First-principles data

HSE06 hybrid DFT gives Hf4N (Cmmm) a theoretical bandgap of 0.00 eV. B1WC gives triclinic CdMgGe$_{2}$P$_{3}$As (P1) (under uniaxial strain of +4.5% in the [010] direction) a theoretical bandgap of 1.69 eV.